DFT results

SnGe8Si3 (Pmm2, orthorhombic), neutral Si monovacancy (site 2 of 3), 24-atom supercell, referenced to the pure elements / PBEsol / formation energy 2.5 eV
Pb3CdSn3Te7 (P1, triclinic), neutral antisite Cd on the Te sublattice (site 4 of 7), 28-atom supercell, referenced to the pure elements / PBEsol / formation energy 1.8 eV
Hf3GaN (Cmcm, orthorhombic), neutral Hf self-interstitial, 30-atom supercell, referenced to the pure elements / PET-MAD-S 1.6 (machine-learned potential) / formation energy 5.6 eV
Y4ZnGa3 (Pmm2, orthorhombic), neutral Ga monovacancy (site 1 of 3), 32-atom supercell, referenced to the pure elements / HSE06 (remark: doubtful: it includes the strain energy of another functional's geometry) / formation energy 2.5 eV